According to RPBE, diffusion of interstitial carbon in hcp Co [P6_3/mmc] (path: the lowest for long-range travel within one plane) has an activation barrier for hopping of 1.30 eV.